thermal ALD of NiAl on Al-terminated NiAl(100) from Ni(tmeda)Cl2, then Al(N(CH3)2)3, then H2, doses: 10 Pa for 2 s then 100 Pa for 10 s then 100 Pa for 10 s, with 5 s purges, tmeda: tetramethylethylenediamine; a mean-field microkinetic model on RPBE//rev-vdW-DF2 (worse than guessing on published processes) (remark: this model missed its lab check; growth from the precursor alone may be false; the precursor already loosens a ligand as it lands; the model has no sink for the precursor's carbon, so any that stays limits growth; the precursor may be bound too weakly, as this method favours another spin; saturation is unsure, as dense layers rebuild the surface; self-limited growth, with solid C favoured); net growth per cycle of aluminum at a deposition temperature of 100 °C: 5.0 atoms/nm²; net growth per cycle of nickel at a deposition temperature of 100 °C: 5.1 atoms/nm²